Computed values

compound, space group, method, bulk modulus [GPa]
Sc3RuAg2, P4/mmm, HSEsol, 107
CdSnSe2, P4/mmm, DFT-PBEsol, 63
Ti3Cu2, I4/mmm, optPBE-vdW, 121
Ca4Mg4SnGe3, I4mm, MACE-MPA-0 (machine-learned potential), 44